First-principles data

Compound & Symmetry & Case & Functional & Result \\
\hline
Ti$_{2}$CN & R-3m & +1% equibiaxial strain in (0001) & DFT-PBE & mean density of states in a window of roughly ±0.2 eV centred on E$_{F}$ 0.338 states/eV per atom; mean carrier speed at the Fermi energy 5.815 10⁵ m/s; total energy per atom referenced to zero strain 3.183 meV atom⁻¹; average in-plane stress (tensile positive) 5.667 GPa \\
WMoS$_{6}$ & P4mm & - & DFT-r2SCAN & mean density of states in a window of roughly ±0.2 eV centred on E$_{F}$ 0.221 states/eV per atom \\